Crystal	Symmetry	Method	Result
TlGa11Sb12	P3m1	HSE06	computed bandgap 0.60 eV
Pd4Sb	R-3m	r²SCAN	volume per atom 16.0 Å³ per atom